First-principles data

1. BiSbSeTe2 [No. 12], C2/m order with 67% unlike pairs: revPBE (remark: doubtful: it includes the strain energy of another functional's geometry) energy relative to the C2/m order with 56% unlike pairs 0.233 meV/atom